Calculated properties

We ran HSE06 on r²SCAN geometries on an O atom (bonded to 3 In and 1 Zn; 2.96 Å from the defect) at an O vacancy holding one H (charge -1; as H on metal; the missing O was bonded to 3 In and 1 Zn; nearest metals Ga at 1.7 Å, In at 1.7 Å, In at 2.5 Å, In at 2.9 Å and Zn at 3.2 Å) in amorphous phase of In-Ga-Zn-O with 4:1:1 cation stoichiometry (remark: such values missed their lab check; a learned potential made the glass; metals trap two of the electrons, and in HSE06 such forms are almost never as stable as charge +1) and found that its ¹⁷O C_Q is 2.26 MHz. We ran LAK on r²SCAN geometries on an O atom (bonded to 2 Ga and 1 Zn at 1.80 to 2.06 Å) in low-density amorphous structure of InGaZnO$_4$ at 4.75 grams per cubic centimetre (defect-free, melt-quenched sample 3) (remark: such values missed their lab check; a learned potential made the glass; the sign means little, as η is near 1) and found that its ¹⁷O C_Q is -3.73 MHz.